{"formula": "zinc-blende AlP", "case": "interstitial zinc (Zn_i), q = +2", "xc": "r²SCAN", "Zn–P distance to the 4 nearest P neighbors [Å]": 2.39, "Zn–P bond-stretching stiffness for each of the 4 P atoms closest to Zn [eV/Å²]": 3.8, "Zn–Al distance to the 6 nearest Al neighbors [Å]": 2.86, "Zn–Al bond-stretching stiffness for each of the 6 Al atoms closest to Zn [eV/Å²]": 1.8}